At the PET-OMAD-S (machine-learned potential) level, neutral He in an interstitial position (He$_{\mathrm{i}}$) in PdRhSe$_3$ (R$\bar{3}$) (supercell size: 30 atoms, reference: pure elements) shows a defect formation enthalpy ΔH$_f$ of 1.0 eV.